Q: What does r²SCAN give for an O vacancy near the interface of SiO2 on Si0.75Ge0.25(110) at the in-plane lattice constant of Si (at a depth of 2.6 Å in amorphous SiO2 from interface 2, 2-fold coordinated by Si) (remark: one site in one model; one charge is only metastable; the carrier is trapped on other atoms nearby; its rebonding leaves an atom further out short of a bond; the same calculation in HSE06 missed its lab check)?
A: The trap energy E_T − E_V for the +2/+1 transition, with respect to the Si0.75Ge0.25 valence band is -0.17 eV and the trap energy E_T − E_V for the +1/0 transition, with respect to the Si0.75Ge0.25 valence band is -1.39 eV.